At the hybrid DFT (HSE06) level, the scandium-fluorine pair (Sc$_\text{Hf}$–F$_\text{O}$) in baddeleyite-type hafnium oxide shows a total magnetic moment in charge state +1 of 1 μ_B, a total magnetic moment in charge state 0 of 0 μ_B and a total magnetic moment in charge state -1 of 1 μ_B.